At the r2SCAN meta-GGA level, a (100)-oriented surface of tetragonal LaCu2InGe (space group P4/nmm) (6.4 Å thin film) shows a workfunction of 3.77 eV.
At the PBEsol+DMFT level, Cu-site Pd (Pd_Cu) in chalcopyrite-type CuPN2 (1 of 16 replaced) shows a highest long-lived on-site d-electron moment in the paramagnetic (PM) phase of 0.726 Bohr magnetons and a maximum instantaneous local moment of a d shell of 0.951 Bohr magnetons.
At the HISS level, trigonal Ni2AgCuAl6 (space group P3m1) shows a N(E) within ~0.4 eV of EF of 0.152 states/eV per atom.
At the r2SCAN meta-GGA level, Mo-site Ta (Ta_Mo) in monoclinic Sr2MoO5 (space group C2/m) (1 of 4 replaced) shows a lattice parameter a of 12.69 Å, a lattice parameter b of 6.195 Å, a cell length c of 7.156 Å, a ⟨dNN⟩ (dopant site, 4-fold coordination) of 1.856 Å and an atomic volume change ΔΩ/Ω0 of -0.344 %.
According to r2SCAN meta-GGA, a (001)-oriented surface of monoclinic NiCu (space group C2/m) (3.8 Å thin film) (remark: doubtful) has a workfunction of 4.98 eV.
At the r2SCAN+D3(BJ) level, Te-site Ag (Ag_Te) (3-fold site) in rhombohedral As2Te3 (1 of 21 replaced) shows a lattice parameter a of 4.058 Å, a cell length c of 28.97 Å, a ⟨dNN⟩ (dopant site, 3-fold coordination) of 2.773 Å and an atomic volume change ΔΩ/Ω0 of -2.056 %.
According to MACE-MPA-0 (machine-learned potential), the (111) surface of La6CSb2 (space group Fm-3m) (11.5 Å film) has a surface energy of 0.45 J/m^2.
At the r2SCAN meta-GGA level, the neutral Ag vacancy (V_Ag) (site 2 of 2) in rhombohedral LiAg2BiCl6 (space group R3) (30-site supercell) shows a total spin moment per cell of 1 Bohr magnetons and a largest on-site spin moment of 0.148 Bohr magnetons.
According to HISS, a (11-20)-oriented surface of rhombohedral Ta3TiC4 (space group R-3m) (4.7 Å thin film) (remark: doubtful: it includes the strain energy of another functional's geometry) has a surface energy of 4.14 J/m^2.
At the DFT (PBEsol) level, Mg-site Sb (Sb_Mg) in orthorhombic MgZn2S2Se (space group Imm2) (1 of 9 replaced) shows a total spin moment per cell of 1 Bohr magnetons and a largest on-site spin moment of 0.249 Bohr magnetons.
At the HSE06 hybrid DFT level, Ge substituting for Bi in Bi6TeO12 (space group R-3) (16.7% Ge) shows a calculated largest gap near EF of 1.920 eV, a calculated energy of the lowest unoccupied state relative to the highest occupied state of 1.920 eV, a total spin moment per cell of 1 Bohr magnetons and a largest on-site spin moment of 0.162 Bohr magnetons.
According to r2SCAN+D3(BJ)-ATM, Lu substituting for Sn in Ta3Sn (space group Pm-3n) (1 in 8) has a N(E) within ~0.4 eV of EF of 0.870 states/eV per atom.